{"compound": "CuAl2", "space_group": "I4/mcm, no. 140", "system": "interstitial C paired with Mn substituting for Cu, θ-type cell of 96 sites, r = 3.99 Å, 1 common host neighbour, 4 Al around C", "method": "DFT-r2SCAN", "shortest C-Al interatomic distance [angstrom]": 1.94}